HSE06 run on GaN, Ptᵢ, charge +1, spin 1/2, about C1 symmetry, nucleus: Ga with 4 N at 1.90 to 1.95 Å, 3.63 Å from the atom with the most spin (remark: the isotropic part lacks core polarization) finished: isotropic ⁶⁹Ga hyperfine coupling a = -23.3 MHz, axial ⁶⁹Ga hyperfine coupling b (A∥ = a + 2b) = 1.22 MHz
PBEsol on HSE06 geometries run on monoclinic Ga₂O₃, nearest-neighbor Cl(O)–Ca(Ga) pair, charge +2, spin 1, on the Ga site with 4 O at a mean 1.84 Å and the O site with 3 Ga at a mean 1.91 Å, about C1 symmetry, nucleus: Ga with 6 O at 1.90 to 2.20 Å, 2.0 Å from the atom with the most spin (remark: the isotropic part lacks core polarization) finished: isotropic ⁶⁹Ga hyperfine coupling a = -25.0 MHz, axial ⁶⁹Ga hyperfine coupling b (A∥ = a + 2b) = -0.34 MHz
PBEsol on HSE06 geometries run on zinc-blende GaP (F-43m), vacancy of P next to interstitial H, charge +1, spin 1/2, about Cs symmetry, nucleus: Ga with 4 P at 2.36 to 2.38 Å, 3.87 Å from the atom with the most spin, mean of 2 alike (remark: this charge is never the stable one; the isotropic part lacks core polarization) finished: isotropic ⁶⁹Ga hyperfine coupling a = 65.5 MHz, axial ⁶⁹Ga hyperfine coupling b (A∥ = a + 2b) = 2.93 MHz
DD-PBE0 on HSE06 geometries run on GaAs, nearest-neighbor Va(As)–Si(As) pair, charge +1, spin 1/2, about Cs symmetry, nucleus: Ga with 3 As at 2.45 to 2.46 Å, with the most spin (remark: this charge is never the stable one; the isotropic part lacks core polarization) finished: isotropic ⁶⁹Ga hyperfine coupling a = 659 MHz, axial ⁶⁹Ga hyperfine coupling b (A∥ = a + 2b) = 64.1 MHz